We ran DFT-r2SCAN on V6ReSb [Pm-3] and found that its shear modulus is 86 GPa and its Young's modulus is 227 GPa.